First-principles data

Compound; Case; Theory; Remark; E_ads per adsorbate at 0.7 nm⁻² (average, negative = bound) [eV]
adlayer of NO on Al/Cu-terminated θ-CuAl2(101); supercell area of 1.41 nm²; optB88-vdW//rev-vdW-DF2; "not checked against measurements; at best metastable in rev-vdW-DF2"; -3.24